Computed values

r²SCAN (VASP) gives Ga on C's site at the intrinsic stacking fault on (111) in C (Fd-3m) (charge 0, with its carrier, as in a heavily doped crystal, relative to its site in the bulk) (remark: not checked against measurements) a site energy at 0.3 Å from the fault center (hexagonal stacking) of -0.673 eV, a site energy at 1.8 Å from the fault center (hexagonal stacking) of -0.316 eV, an E$_{seg}$ (cubic stacking, 2.3 Å from the fault midplane) of -0.313 eV, an E$_{seg}$ (cubic stacking, 3.9 Å from the fault midplane) of 0.067 eV and an E$_{seg}$ (cubic stacking, 10.1 Å from the fault midplane) of 0.000 eV.
r²SCAN (VASP) predicts that interstitial He at the I2 stacking fault on (0001) in CdSe (P63mc) (charge 0, relative to its lowest site in the bulk) (remark: not checked against measurements) has a relative energy of the site coordinated by 4 Cd, 1.3 Å from the fault centre towards the cation-terminated face of 0.105 eV, a defect site energy at a distance of 1.3 Å from the central plane of the fault in the anion-face direction (coordination: 4 Se) of 0.238 eV, a defect site energy at a distance of 2.2 Å from the central plane of the fault in the anion-face direction (coordination: 4 Cd) of 0.106 eV and a relative energy of the site coordinated by 4 Se, 2.2 Å from the fault centre towards the cation-terminated face of 0.237 eV.